Q: What does r2SCAN give for Rb₂Sb₄O₁₁(201̄) surface in C2/m, no. 12?
A: The surface energy σ is 0.76 J/m2.

Task: estimate the r2SCAN+rVV10 result for TlCuTiS3 in P21/m.
Answer: bulk modulus B0 48 GPa

Q: What does r2SCAN give for LuMoO4 in C2/c?
A: The volume is 11.8 Å³/atom.

Task: estimate the r2SCAN result for triclinic Mn₄Al₁₁.
Answer: maximum on-site magnetic moment 2.62 μB, saturation magnetization 0.12 T and abs((N_↑ − N_↓)/(N_↑ + N_↓)) at EF 9 %

Q: What does r2SCAN give for Sc₃Pd₂In₃ in P6̄2m, no. 189?
A: The density is 7.08 g/cc, the decomposition energy (negative if stable) is 1 meV per atom, the atomisation energy per atom is 4.20 eV atom⁻¹ and the DOS at the Fermi level is 0.56 per eV per atom.

Q: What does phonons at Γ and the response to a field (r2SCAN+rVV10) give for ZrI₂ (zirconium diiodide) in R3m, no. 160?
A: The AMSET input static dielectric constant ε0 is 11.4 and the effective POP energy is 28 meV.

Q: What does r2SCAN give for the (111) surface of Th2Ge in I4/mcm?
A: The surface energy σ is 1.37 J/m2.

Task: estimate the r2SCAN result for Ti₂ZnN MAX phase.
Answer: Fermi velocity (RMS average) 3.76 10⁵ m/s, ωp,a 4.01 eV, ωp,b 4.01 eV and plasma frequency for light polarized along c 2.64 eV

Task: estimate the PBEsol result for HfBe₂ in P6/mmm, no. 191.
Answer: E_form -0.16 eV atom⁻¹

Task: estimate the PBE0 result for K2B4O7 in P-1.
Answer: net magnetization 0.00 Bohr magnetons per atom

Q: What does phonons alone in r2SCAN, at 300 K give for Y₈ThN₆ in R3̄, no. 148?
A: The electron mean free path λ at 300 K (r2SCAN) is 7.5 nm.

Task: estimate the Meep, on r2SCAN with the gap of HSE06 result for TmMn₂O₅ in Pbam, no. 55.
Answer: wire-grid extinction ratio (ER) at λ = 193 nm 42.3 dB and wire grid polarizer transmission (193 nm) 27 %